Calculations on [Ru(C2H8N2)(OH)(H2O)3]⁺ in aqueous solution (octahedral, singlet, ligand bound by 2 amine N; ligand, in any protonation state: ethylenediamine) with ωB97M-V/SMD//B3LYP-D4 with no outer waters yield a Wiberg bond order from Ru to the ligand's amine N of 0.43, a Wiberg bond order from Ru to hydroxide of 0.45 and a Wiberg bond order from Ru to water of 0.22.